Simulation summary

The reaction Cl(g) + H* → HCl(g) (abstraction by a radical) at a surface Ge atom next to Ge on hydrogen-covered silicon (001) 2×1 surface (2.36 nm² surface cell) was studied in HSE06-D3(BJ)//r2SCAN+rVV10 (remark: not checked against measurements), where its reaction energy (from the separated reactants to the separated products) equals -1.38 eV, its reaction energy (from the separated reactants to the adsorbed products, before desorption) equals -1.64 eV and its desorption energy of the gaseous product equals 0.26 eV.